{"compound": "KPrMo2O8", "space_group": "#15", "method": "DFT-HSE06", "remark": "4f levels left out", "calculated bandgap energy [eV]": 4.90}
{"compound": "Ge3As2Se6", "space_group": "#166", "method": "DFT-HSE06", "calculated bandgap energy [eV]": 0.57}